Computed values

r2SCAN meta-GGA gives NiSi [Pnma] (MnP-type structure, axes b < a < c, in hydrostatic tension) (remark: not well converged with the k-mesh, so an early peak may not be real; past the first instability in r2SCAN) a hydrostatic tensile stress at a mean linear strain of 8% of 23.7 GPa, a hydrostatic tensile stress at a mean linear strain of 10% of 25.4 GPa and a hydrostatic tensile stress at a mean linear strain of 12% of 24.7 GPa.